DFT results

monoclinic hafnium dioxide, Ti_i, charge +1, spin 1/2, about Ci symmetry, nucleus: Hf with 7 O at 2.05 to 2.24 Å, 2.96 Å from the atom with the most spin, mean of 2 alike; r2SCAN on HSE06 geometries (remark: hardly checked against measurements for such a metal; the isotropic part lacks core polarization); Hf-177 isotropic HFCC: -11.5 MHz; ¹⁷⁷Hf anisotropic hyperfine parameter b (A∥ = a + 2b): 1.26 MHz